Simulation summary

At the HSEsol level, the aluminum–titanium complex (Al_Si–Ti_Hf) in HfSiO4 (I41/amd, #141) (ground-state structure at each charge state q) (remark: not checked against measurements) shows a relaxation volume (charge -1, Fermi level at the valence band top) of -1.9 Å³, a relaxation volume (charge -1, Fermi level at the conduction band bottom) of -5.5 Å³, a slope of the formation energy with tensile biaxial strain in the (001) plane (charge -1, Fermi level at the valence band top) of 132 meV/%, a slope of the formation energy with tensile strain under uniaxial stress along [100] (charge -1, Fermi level at the valence band top, minimum over orientations) of 59 meV/% and a slope of the formation energy with tensile strain under uniaxial stress along [100] (charge -1, Fermi level at the valence band top, maximum over orientations) of 65 meV/%.

According to optB88-vdW on rev-vdW-DF2 geometries, an ordered monolayer of the carboxylic acid C12H24O2 (R-COOH → RCOO* + ½ H2, R = undecyl) on bare Ag(111) substrate (coverage 5.56 molecules nm⁻², 2 per surface cell) (remark: this kind of calculation missed its lab check; such changes were mostly too negative; noisy by about 0.05 eV) has a change in work function on coating of -0.22 eV.

At the optB88-vdW//rev-vdW-DF2 level, the reaction H2* → 2 H* on Si-terminated TaSi2(10-12) precovered with 15.7 H per nm² (periodic surface cell of 1.53 square nanometres) (remark: the same calculation in rev-vdW-DF2 missed its lab check on clean surfaces' barriers; the surface itself rearranges; the layer rearranges into a lower form than its reference; the layer has a lower arrangement that the search missed; counts from the reactant's rearranged layer; the search may have missed a lower arrangement of the layer; DFT didn't follow the whole path) shows an activation barrier from the adsorbed reactant of 1.07 eV.

According to HSE06 on r2SCAN geometries, a Zn atom (bonded to 5 O at 1.94 to 2.25 Å) in amorphous indium zinc oxide with an atomic In:Zn ratio of 5:1 (pristine, quenched model 5) (remark: such values missed their lab check; a learned potential made the glass) has a quadrupole coupling C_Q of ⁶⁷Zn of -21.8 MHz.

According to r2SCAN, a Ga atom (bonded to 5 O; 2.59 Å from the defect) at interstitial H (charge -1; as a hydroxyl; nearest metals Ga at 2.6 Å, In at 2.7 Å, In at 2.9 Å, In at 2.9 Å and Ga at 2.9 Å) in amorphous indium gallium oxide with an atomic In:Ga ratio of 1:1 (remark: such values missed their lab check; a learned potential made the glass; metals trap two of the electrons, and in HSE06 such forms are almost never as stable as charge +1) has a quadrupole coupling C_Q of ⁷¹Ga of -9.7 MHz and a field-gradient asymmetry η of 0.17.

According to r2SCAN+rVV10, α-In2Se3-prototype monolayer AlInSSe2 (top to bottom Se-In-S-Al-Se) (relaxation started from the polar configuration with the tetrahedral metal site below the octahedral one) (remark: not checked against measurements) has a Al-S distance (Al with 4 neighbors) of 2.17 Å, a Al-Se distance (Al with 4 neighbors) of 2.47 Å, a In-Se distance (In with 6 neighbors) of 2.62 Å and a In-S distance (In with 6 neighbors) of 2.77 Å.

According to r2SCAN molecular dynamics, one impact of a neutral 25 eV Ar atom on p(2×2)-reconstructed clean Ge(100) with buckled dimers (incidence: normal, aim offset: 0.1 Å from the highest Ge, impact parameters: 0.10 Å (Ge, top) and 1.87 Å (Ge, 1.6 Å below top), slab: 0 K, depth origin: highest host atom (negative = above)) (remark: one trajectory, not a mean) has a gain in potential energy (at 1.2 fs) of 0.01 eV, a gain in potential energy (at 7.1 fs) of 0.13 eV, a gain in potential energy (at 13.1 fs) of 0.94 eV, a gain in potential energy (at 19.2 fs) of 4.38 eV, a gain in potential energy (at 26.6 fs) of 15.85 eV and a gain in potential energy (at 31.3 fs) of 8.50 eV.

At the PBEsol on HSE06 geometries level, the scandium–tantalum complex (Sc_Zr–Ta_Zr) in monoclinic ZrO2 (P21/c, #14) (charge +1, spin 1/2, about C1 symmetry, nucleus: Ta with 7 O at 1.94 to 2.22 Å, part of the defect, 4.83 Å from the atom with the most spin) shows a net spin on the atom (in its Voronoi cell) of -0.001 electrons.

At the optB88-vdW//rev-vdW-DF2 level, Al(CH3)I* dissociating to AlI* + CH3* on Al/Cu-terminated η2 CuAl(001) in the b < c < a axis convention (remark: this method puts whole depositions too far uphill) shows a reaction energy (each species adsorbed separately) of -0.10 eV.

According to PBE0-D3(BJ)/SMD//B3LYP-D4, the aqueous-phase Si–O bond-breaking reaction between HF and Si(OH)F2-OH (explicit solvation by 3 further H2O, 1 mol dm⁻³ etchant, by an associative mechanism) (remark: this method missed its lab check) has a Gibbs energy of the first intermediate relative to the separated reactants (adduct, 25 °C) of 13.3 kJ/mol, a Gibbs energy of the second intermediate relative to the separated reactants (adduct, 25 °C) of 13.0 kJ/mol and a Gibbs energy of the product complex relative to the separated reactants (25 °C) of 12.4 kJ/mol.

At the HSE06 on r2SCAN geometries level, an O atom (bonded to 2 In, 1 Ga and 1 Zn; 2.70 Å from the defect) at an O vacancy holding one H (charge -1; as H on metal; the missing O was bonded to 3 In and 1 Zn; nearest metals In at 2.1 Å, Zn at 2.3 Å, In at 2.4 Å, In at 2.4 Å and In at 3.1 Å) in In-Ga-Zn oxide (amorphous, 1:3:6 metal atomic ratio) (remark: such values missed their lab check; a learned potential made the glass; it may ionize in a larger cell; metals trap two of the electrons, and in HSE06 such forms are almost never as stable as charge +1) shows a quadrupole coupling C_Q of ¹⁷O of 2.71 MHz.

At the PBEsol on HSE06 geometries level, Ca on Y's site next to a vacancy of O in cubic Y2O3 (Ia-3) (charge 0, spin 1/2, on the Y site with 6 O at a mean 2.28 Å, about C1 symmetry, nucleus: Ca with 5 O at 2.27 to 2.36 Å, part of the defect, 4.22 Å from the atom with the most spin) shows a quadrupole coupling eQVzz/h of ⁴³Ca of -4.49 MHz and a net spin on the atom (in its Voronoi cell) of 0.136 electrons.